Computed values

ωB97X-D3(BJ) predicts that the gas-phase MoO₂F₂ + SiCl₃ abstraction product complex before separation into MoO₂F and SiCl₃F (S = 1/2) has a scissile Mo–F bond distance of 3.95 Å, a Mo–F Mayer BO (bond cleaved in the reaction) of 0.00, a r(Si–F) for the bond made in the reaction of 1.57 Å and a Mayer bond order of the Si–F bond formed in the reaction of 1.24.